First-principles data

[ωB97X-D3(BJ)] gaseous ZnCl2(OH2)⁻, doublet, in loosely held pieces, anion of: aquadichlorozinc: zero point energy (ZPE) = 0.710 eV, min. harmonic vib. freq. = 21 cm⁻¹, highest harmonic frequency ω_max = 3809 cm⁻¹
[HISS] oxygen interstitial in a-In₂O₃, site where the 0 charge state forms a peroxide anion, each O coordinated to two In, at 2.12 and 2.20 Å for one O and 2.17 and 2.21 Å for the other (remark: a learned potential made the glass; not checked against measurements, and a related check on crystals missed; a single hole may be bound too weakly; one site in one model): E_CBM - E(0/−) = 0.05 eV, E_CBM - E(−/2−) = 1.20 eV, E(0/−) - E_VBM = 2.95 eV, E(−/2−) - E_VBM = 1.80 eV
[B2GP-PLYP-D3(BJ)//ωB97X-D3(BJ)] Cl⁻ formation from gaseous CClBr by electron-induced ion-pair dissociation, leaving CBr⁺ (remark: not checked against measurements): thermochemical threshold Eth(0 K) = 8.50 eV
[LC-ωPBE-D3(BJ)/SMD//B3LYP-D4] aqueous oxidation of the Si-H bond of Si(SiH3)3-H (a cluster model of silicon) by H2O2 with HCl, one-step oxidation mechanism, with 3 additional explicit waters, etchant as a preformed complex at 1 M (remark: this method missed its lab check; the change with temperature is unreliable): log10 of the Eyring rate constant per bond (s⁻¹) at 80 °C and 1 M preassociated etchant = -12.1
[r2SCAN ΔSCF on r2SCAN+rVV10 geometries] Mo(110) with one threefold-site O atom per two top-layer Mo atoms (2×1 periodicity), Ru atom (in C8H10O2Ru; bonded to 6 C, and to O and 2 Mo of the surface) of reacted tricarbonyl(2,3-dimethylbutadiene)ruthenium (split into C8H10O2Ru (on Mo and O) and CO (on Mo)), surface concentration Γ = 0.89 nm⁻² (remark: its lab check passed, but had no case like this; its calibration, in a metal, may not carry over; other products may be lower; less sure for a transition metal in a compound): Ru 3d5/2 BE (vs. EF, one-point calibration to experiment) = 280.64 eV
[B2GP-PLYP-D3(BJ)//ωB97X-D3(BJ)] gaseous Ru(EtCp)Me(CO)2, name: dicarbonyl(ethylcyclopentadienyl)(methyl)ruthenium (remark: not checked against measurements): adiabatic ionization energy = 7.76 eV, adiabatic electron affinity EA_ad = 0.08 eV, anion vertical electron detachment energy (VEDE) = 0.93 eV
[binary-encounter-Bethe (BEB) theory on Hartree-Fock orbitals with an ωB97M-V threshold] gaseous PGMEA, name: 1-methoxy-2-propyl acetate (remark: not checked against measurements): Maxwell-averaged electron ionisation rate coefficient ⟨σv⟩ at Te = 2 eV = 1.9e-16 m³/s, Maxwell-averaged electron ionisation rate coefficient ⟨σv⟩ at Te = 3 eV = 1.9e-15 m³/s, Maxwell-averaged electron ionisation rate coefficient ⟨σv⟩ at Te = 5 eV = 1.6e-14 m³/s, Maxwell-averaged electron ionisation rate coefficient ⟨σv⟩ at Te = 10 eV = 1e-13 m³/s
[GGA-PBEsol] wurtzite GaN containing 8.33 at.% lutetium relative to total cations, (0001) film biaxially strained by 0%, one Ga₄₄Lu₄N₄₈ SQS, P reversal in 48 f.u., lowest path found, path unconstrained (remark: not checked against measurements): barrier height for polarization switching = 101.0 meV per formula unit
[ωB97M-V/SMD//B3LYP-D4] the first transition state in the aqueous cleavage of the Si-H bond of Si(SiH3)2(OH)-H (a cluster model of silicon) by F⁻, 3 further explicit waters, etchant at 1 mol/L, associative path; at this point: Si-F forms: Si-H Wiberg bond order (bond to the leaving group) = 0.83, IAO charge on the central Si atom = 0.75 e, IAO charge on the leaving H = -0.24 e, Wiberg bond index of the forming Si–F bond = 0.19
[ωB97M-V/SMD//B3LYP-D4] the aqueous cleavage of the Ge-O bond of Ge(OH)2F-OGe(OH)3 (a cluster model of GeO2) by F⁻, 3 further explicit waters, etchant at 1 mol/L, associative path (remark: this method missed its lab check): Gibbs free energy of association of the separated reactants into the reactant complex at 25 °C = 1.5 kJ/mol, Gibbs free energy of the first transition state (Ge-F bond formation) relative to the separated reactants at 25 °C = 7.0 kJ/mol, Gibbs energy change from the separated reactants to the first intermediate (adduct) at 25 °C = -29.6 kJ/mol, G(TS2) − ΣG(isolated reactants) for the Ge–O bond-forming step at 25 °C = 1.0 kJ/mol, free energy of intermediate 2 (an adduct) with respect to the isolated reactants at 25 °C = -11.0 kJ/mol, free energy of the third transition state (2 hydrogen transfers) relative to the isolated reactants at 25 °C = 21.0 kJ/mol
[ωB97M-V/SMD//B3LYP-D4 with 12 explicit outer waters and a learned potential's vibrations] the aqueous conversion of [In(C2F3O2)(H2O)5]²⁺ (octahedral, singlet, ligand bound by 1 carboxyl O) to [In(C2F3O2)(H2O)6]²⁺ (capped trigonal prismatic, singlet, ligand bound by 1 carboxyl O), balanced by liquid water; ligand, in any protonation state: trifluoroacetate (remark: not checked against measurements; unsure by about 10 kJ/mol): standard Gibbs energy change at 25 °C = 23.0 kJ/mol
[PBEsol on r2SCAN+rVV10 geometries] O vacancy at the 180° domain boundary on the (010) plane in polar Pca2₁ HfO₂, with the tetragonal pattern reversed and the polar layers in register, which is locally Pbca, charge +2, defect at (0.25, 0.25, 0.25) of the non-polar parent's cell, 4-fold O site, one defect per 53 Å² of wall, wall moving with oxygen staying in its cation tetrahedron (remark: not checked against measurements; a lower path may be missing; a lower form on the path isn't counted; a well on the path isn't counted; uncorrected for its images' field, which can attract the wall): activation energy for the domain wall to step through the defect (easier direction) = 1.271 eV, domain-wall step barrier through the defect, harder direction = 1.316 eV
[ωB97M-V/SMD//B3LYP-D4] the second transition state in the aqueous cleavage of the Si-Si bond of Si(SiH3)(OH)F-SiH3 (a cluster model of silicon) by HF2⁻, 3 further explicit waters, etchant at 1 mol/L, associative path; at this point: Si-Si breaks: Si-Si Wiberg bond order (bond to the leaving group) = 0.20, IAO charge on the central Si atom = 1.54 e, IAO charge on the leaving Si = -0.23 e
[RPBE//r2SCAN+rVV10] HfF₄(100) surface, reaction Hf* + F* + CH3COOH(g) → Hf(CH3COO)* + HF(g) at a top Hf atom (originally bonded to 6 F), 1.52 nm² surface cell (remark: not checked against measurements): ligand uptake energy (negative = exothermic) = 0.11 eV
[rev-vdW-DF2] N₂O on Ir(111) precovered with 0.25 ML O in fcc sites, (2×2) cell, molecular adsorption, coverage 0.98 nm⁻² (remark: not checked against measurements; at best metastable, as a reacted form is lower in r2SCAN+rVV10): electronic adsorption energy ΔE_ads, exothermic negative = -0.57 eV
[CCSD(T)//ωB97X-D3(BJ)] dissociative ionization of gaseous Ni(CO)₂ to Ni(CO)⁺ + CO + 2e⁻ by electron impact (remark: not checked against measurements; a large triples correction): thermochemical threshold Eth(0 K) = 9.64 eV
[transition-state theory on HSE06-D3(BJ)//r2SCAN+rVV10] methylated amorphous SiO2 (a model of SiOCH), with 2.8 Si-CH3 and 1.4 OH per nm², carrying the product of C-H* + RuO4 → C-(RuO4·H)*, reaction RuO2(OH)(μ-O)* + H2 → RuHO(OH)2(μ-O)*, at a gas pressure of 10 Pa, in a 1.45 nm² simulation cell (remark: not checked against measurements; one patch of a glass that a learned potential made; the product can fall back, so it assumes a further step that takes 1 s; the slab may have a lower form): log₁₀ of the net reaction rate per surface site (s⁻¹) at 150 °C, side reactions ignored = -11.8, log₁₀ of the net reaction rate per surface site (s⁻¹) at 250 °C, side reactions ignored = -9.0, log₁₀ of the net reaction rate per surface site (s⁻¹) at 350 °C, side reactions ignored = -7.2, log₁₀ of the net reaction rate per surface site (s⁻¹) at 450 °C, side reactions ignored = -5.9
[r2SCAN + T-matrix and Boltzmann transport] zinc-blende silicon carbide, La on the Si site, charge-neutral paramagnetic centers with 1 unpaired electron, N_def = 1×10^20 cm^-3 (remark: this method missed its lab check; leaves out scattering by the defect's spin or reorientation): average phonon-defect relaxation rate 1/τ at 2 THz, force-constant change only = 1.4 ns⁻¹, average phonon-defect relaxation rate 1/τ at 3 THz, force-constant change only = 14 ns⁻¹, average phonon-defect relaxation rate 1/τ at 4 THz, force-constant change only = 270 ns⁻¹, average phonon-defect relaxation rate 1/τ at 6 THz, force-constant change only = 180 ns⁻¹, average phonon-defect relaxation rate 1/τ at 8 THz, force-constant change only = 140 ns⁻¹, average phonon-defect relaxation rate 1/τ at 12 THz, force-constant change only = 64 ns⁻¹
[ωB97M-V//PBE0-D3(BJ)] the gas-phase reaction Pd(Me-amd)2 + H2O → Pd(OH)(Me-amd) + HMe-amd, Me-amd: N,N'-dimethylacetamidinato (remark: not checked against measurements; the saddle lies below the separated products; the barrier from the reactants' complex may be much higher): single-step enthalpy barrier at 298 K from separated reactants = 34.6 kJ/mol, single-step Gibbs energy of the transition state relative to separated reactants at 298 K and 1 bar = 78 kJ/mol, single-step Gibbs energy of the transition state relative to separated reactants at 500 K and 1 bar = 108 kJ/mol, single-step Gibbs energy of the transition state relative to separated reactants at 700 K and 1 bar = 136 kJ/mol
[DFT-LDA] Ca-Zr co-doped wurtzite Al₀.₇₅Sc₀.₂₅N with 2.08% Ca and 2.08% Zr on the cation sites, zero stress, one Al₃₄Sc₁₂ZrCaN₄₈ SQS supercell, coherent switching path through the planar layered-hexagonal structure (remark: the same calculation in r2SCAN+rVV10 missed its lab check; real films switch at far lower fields): intrinsic switching field from the maximum slope of the energy path, forward = 12.5 MV/cm, intrinsic coercive field for backward switching, from the steepest slope of the energy path = 11.5 MV/cm
[ωB97M-V/SMD//B3LYP-D4 with 12 explicit outer waters] [Fe(OH)₄]²⁻ in aqueous solution, tetrahedral, quintet: average combined charge of the outer solvating waters in the intrinsic atomic orbital scheme = -0.84 e
[r2SCAN-D4//ωB97X-D3(BJ)] Cl⁺ + Zn + 2e⁻ channel in the electron ionization of gas-phase ZnCl (remark: not checked against measurements): thermochemical threshold Eth(0 K) = 15.38 eV
[r²SCAN] TiN in Fm-3m, W migration by the vacancy mechanism, on Ti's site, paired with a vacancy of Ti, rich limits set by the pure elements or spontaneous vacancies, ignoring other compounds (remark: this method missed its lab check; diffusion in real samples may be far faster): activation energy of diffusion with equilibrium vacancies, Ti-rich = 6.37 eV, activation energy of diffusion with equilibrium vacancies, N-rich = 4.16 eV
[DFT-LDA] P42/nmc tetragonal ZrO₂ containing 12.5% titanium on the metal sites, film constrained in plane to the (001) net of the polar phase, biaxially strained by 0%, own lowest-energy orientation, alloy modeled by one Zr₂₈Ti₄O₆₄ SQS (remark: not checked against measurements): ⟨ε∞⟩ = 5.71